Simulation summary

interstitial O near the a-HfO2/a-InGaZn4O7 interface, 1.6 Å into the amorphous HfO2 from interface 2, bonded to 1 O at charge +2, bonded to 1 Hf + 1 In + 2 Zn at charge -2, Fermi level at the VBM of amorphous InGaZn4O7, against O2 molecules by HISS (remark: one site in one model; not checked against measurements) => formation energy (q = 0) 0.97 eV
amorphous phase of GeO2, reaction Ge-O + CH3OH → Ge-OCH3 + H-O of one molecule with one Ge-O bond, at one 1.74 Å bond picked as typical, with the attacked Ge bonded to 4 O, and the leaving O to 2 Ge at an angle of 126° to the bond by transition-state theory on r2SCAN+rVV10 (remark: not checked against measurements; a learned potential made the glass; other bonds change too; may be several orders of magnitude too high; the highest of 2 saddles; includes the molecule's move from another atom, where it may react more easily; no tunnelling or back reaction) => decadic logarithm of the rate coefficient in s⁻¹ for a molecule in the site neighbouring the bond at 25 °C -9.0
monoclinic HfO2 (space group P21/c), S on O's site next to interstitial H, charge 0, spin 1/2, on the O site with 3 Hf at a mean 2.08 Å, about C1 symmetry, nucleus: S with 1 H at 1.84 Å and 3 Hf at 2.39 to 2.57 Å, part of the defect, 1.84 Å from the atom with the most spin by DD-PBE0 on HSE06 geometries (remark: this charge is never the stable one; the isotropic part lacks core polarization) => isotropic ³³S hyperfine constant 18.7 MHz, uniaxial hyperfine constant (A∥ − a)/2 of sulfur-33 33.0 MHz
germanium (space group Fd-3m, no. 227), N_Ge at the 90° Shockley partial, Burgers vector 1/6⟨112⟩, line along ⟨110⟩, glide plane (111), core structure: glide set, with the double-period reconstruction, one defect per 16.1 Å of line by DFT-r2SCAN (remark: this method missed its lab check in Si) => dislocation binding energy for a Fermi level 0.02 eV above the valence band maximum, positive if attractive 1.02 eV, dislocation binding energy for a Fermi level 0.24 eV above the valence band maximum, positive if attractive 1.28 eV